First-principles data

- Al₄GeHfO₁₀ (space group Amm2, no. 38): HSE06 calculated band gap 5.95 eV
- Ga3InAsSb2P (space group Pm): PET-OMAD-S (machine-learned potential) G_H 29.09 GPa, Hill-averaged Young's modulus 74.23 GPa, VRH Poisson's ratio 0.276, Vickers hardness (empirical model) 4.392 GPa, longitudinal acoustic velocity (polycrystalline average) 4.187 km s⁻¹, isotropic aggregate V_S 2.329 km s⁻¹
- VMn2 (space group I4/mmm): r2SCAN density ρ 7.897 g cm⁻³, average nearest-neighbour interatomic distance 2.440 Å, lattice constant a 2.824 Å, c-axis lattice parameter 8.484 Å, average distance from the Mn site to its 8 nearest neighbors 2.450 Å
- CuPbSeTe (space group Pmn2₁, no. 31): r2SCAN+rVV10 enthalpy of formation -0.26 eV per atom
- CuAu-ordered AgInSe₂: HSE06 enthalpy of formation -0.55 eV per atom; vs observed: AgInSe2 (I-42d): formation enthalpy -241.8 kJ/mol
- In₄SnSb (indium tin antimonide) (space group P4/mmm, no. 123): PET-OMat-S (machine-learned potential) lowest zone-centre optic mode frequency (negative when imaginary) -27.52 cm^-1
- intermetallic TiRhAg₂ (space group I4/mmm, no. 139), at 4.5 GPa: r2SCAN density of electronic states g(E) within roughly 0.2 eV on either side of the Fermi level 0.408 states/eV per atom, mean Fermi velocity ⟨v_F⟩ 4.134 10⁵ m/s
- Mg₂Hg₄Se₃S₃ (space group P1, no. 1): SOGGA calculated band gap 0.27 eV
- intermetallic MnCuGa (space group P6₃/mmc, no. 194), +0.8% biaxial strain in the (11-20) plane: SevenNet-l3i5 (machine-learned potential) atomic volume 13.9 Å³ per atom
- MgPb₄S₅ (magnesium lead sulfide) (space group R3m, no. 160): mBEEF calculated E_g (direct) 1.612 eV
- RbPCl6 (space group C2/m): PET-MAD-S 1.6 (machine-learned potential) (remark: without LO-TO splitting) maximum zone-center phonon frequency (no LO-TO splitting) 446 cm^-1
- intermetallic Nb₃Zn (space group Pm3̄n, no. 223): PBEsol bulk modulus B 173 GPa